Computed values

BaVI$_{4}$ (#10) by DSH -> largest atomic spin magnetic moment 2.741 μB
MnSn$_{2}$O$_{2}$Cl$_{2}$ (#12), parallel spin alignment by LDA -> largest atomic spin magnetic moment 4.174 μB